First-principles data

LaScSe₂ [R3m] / hybrid DFT (HSE06) / calculated energy band gap: 0.0 eV
Ca₃PtIn₃Si₂ [P6̄2m] / DFT (r2SCAN) / electronic density of states at the Fermi level N(EF): 0.26 per eV per atom
ZrCuSn [P6₃/mmc] / DFT (r2SCAN) / size of the Cu NMR quadrupolar coupling CQ: 2.98 MHz / highest NQR transition frequency for Cu: 1.49 MHz / Vzz at the Sn nucleus: 8.41 ×10²¹ V/m² / electric field gradient asymmetry η at the tin nucleus: 0.00
MgMnIn₄Se₈ [R3m] / r²SCAN+rVV10 / K/G: 3.04 / speed of longitudinal sound waves: 4.05 km s⁻¹ / transverse speed of sound: 1.94 km s⁻¹ / average sound velocity: 2.18 km s⁻¹ / Debye characteristic temperature: 220 K / minimum lattice thermal conductivity κ_min: 0.51 W/m-K
Ba₃V₂S₇ [P6₃] / r²SCAN+rVV10 / me*: 5.50 m_e
Zr₄AuZn [P4/mmm] / DFT (r2SCAN) / bulk elastic modulus: 114 GPa
Ca₂Cu₃AuAl₄ [P4̄m2] / DFT (r2SCAN) / mean atomic volume: 18 A^3/atom
La₃BiO₂ [I4/mmm] / DFT (r2SCAN) / closest La–O contact distance: 2.44 Å / closest La–Bi contact distance: 3.42 Å
Ca₂LaMgN [P4/mmm] / r²SCAN+rVV10 / plasma frequency ωp: 2.20 eV / √⟨v_F²⟩: 3.39 ×10⁵ m/s / resistivity–mean free path product (ρλ): 37.2 ×10⁻¹⁶ Ω m² / lowest plasma frequency ωp: 2.03 eV / plasma frequency along the direction where it is highest: 2.29 eV / ρλ product along the best axis: 35.5 ×10⁻¹⁶ Ω m²
Hf₂Se₃ [P2₁/m] / DFT (r2SCAN) / average net Bader charge per Hf atom: 1.77 e / average net Bader charge per Se atom: -1.18 e
trigonal ZrMo₂O₈ [P3̄1c] / r²SCAN+rVV10 / Vzz at the Mo nucleus: 4.45 ×10²¹ V/m² / electric field gradient asymmetry η at the molybdenum nucleus: 0.60 / size of the Mo NMR quadrupolar coupling CQ: 2.37 MHz / highest NQR transition frequency for Mo: 0.668 MHz
Mn3FeP2 [Pmc21] / DFT (r2SCAN) / mean atomic volume: 12 A^3/atom
Ag₆Au₅Sb [C2/m] / DFT (r2SCAN) / volume-normalized absorption cross section of a small nanosphere in water (400–700 nm): 24 μm²/μm³ / volume-normalized absorption cross section of a small nanosphere in water (700–1350 nm): 2.3 μm²/μm³
KOsH₂Cl₈ [P1̄] / r²SCAN+rVV10 / electron effective mass me* at 16° to [11̄1]: 33 m_e / electron effective mass me* at 20° to [110]: 42 m_e
CdZn₂Te₃ [Cc] / r²SCAN+rVV10 / 4d orbital population per Cd atom (occupied states): 10 / normalized first moment of the occupied Cd 4d projected density of states about the VBM: -8.41 eV / 3d orbital population per Zn atom (occupied states): 10 / normalized first moment of the occupied Zn 3d projected density of states about the VBM: -6.85 eV / 5s orbital population per Te atom (occupied states): 1.9 / normalized first moment of the occupied Te 5s projected density of states about the VBM: -11.06 eV
MgCr₂V₂S₈ [Imm2] / r²SCAN shifted to the HSE06 gap / n (E ∥ a, λ = 589 nm): 3.09 / RI at 589 nm (along b): 3.36 / refractive index nc at 589 nm: 3.22
Y₂ScZrSb₂ [Immm] / r²SCAN+rVV10 / 4d orbital population per Y atom (occupied states): 2.2 / centre of gravity of the occupied Y 4d states with respect to the Fermi energy: -1.84 eV / 3d orbital population per Sc atom (occupied states): 1.9 / centre of gravity of the occupied Sc 3d states with respect to the Fermi energy: -1.53 eV / 4d orbital population per Zr atom (occupied states): 3.2 / centre of gravity of the occupied Zr 4d states with respect to the Fermi energy: -1.53 eV
BaPbMgTe₃ [P2₁/m] / r²SCAN+rVV10 / E above hull: 52 meV atom⁻¹ / crystal binding energy relative to isolated atoms: 3.60 eV atom⁻¹ / density: 5.58 g cm⁻³ / DFT+SOC formation energy: -1.126 eV atom⁻¹
Y₂NiSi [P2₁/m] / DFT (r2SCAN) / elastic stiffness C44: 51.6 GPa / elastic stiffness C55: 33.8 GPa / elastic stiffness C66: 63.2 GPa / elastic stiffness C15: -2.1 GPa / elastic stiffness C25: -4.8 GPa / elastic stiffness C35: -5.2 GPa
HgBeTe₂ [I4̄2d] / r²SCAN+rVV10 / K: 51.6 GPa
LiBiUS₄ [Imma] / r²SCAN+rVV10 / closest Li–S contact distance: 2.56 Å / closest U–S contact distance: 2.68 Å / closest Bi–S contact distance: 2.81 Å
Mg₆Au₂Al [Immm] / DFT (r2SCAN) / reflectivity (450 nm): 81 % / reflectivity (550 nm): 82 % / reflectivity (633 nm): 82 % / reflectivity (650 nm): 81 %
MgPd₂PtO₆ [Cmmm] / DFT (r2SCAN) / elastic stiffness C44: 30.0 GPa / elastic stiffness C55: 69.2 GPa / elastic stiffness C66: 112 GPa
HfTi₂Se₆ [P3̄1m] / r²SCAN+rVV10 / closest Ti–Se contact distance: 2.57 Å / closest Hf–Se contact distance: 2.64 Å